Task: estimate the r2SCAN result for C-type dysprosium sesquioxide.
Answer: volumetric mass density 8.33 g/cm3 and signed distance to the hull of all other phases (positive above) -613 meV atom⁻¹
Experiment gives it a density of 8.16 g/cm³.

Q: What does r2SCAN give for rhombohedral InTaO3 (R3m, No. 160)?
A: The volumetric mass density is 7.70 g/cm3 and the cohesive energy is 6.22 eV atom⁻¹.

Q: What does HSE06 give for hexagonal ErCuO2 (P63/mmc, No. 194)?
A: The volumetric mass density is 7.32 g/cm3 and the signed distance to the hull of all other phases (positive above) is -11 meV atom⁻¹.

Q: What does r²SCAN+rVV10 give for PdO2 (Pbcn)?
A: The volumetric mass density is 7.40 g/cm3, the signed distance to the hull of all other phases (positive above) is 20 meV atom⁻¹ and the cohesive energy is 3.87 eV atom⁻¹.
As measured, PdO2 (rutile, P42/mnm) has a density of 7.44 g/cm³ (powder, pycnometric).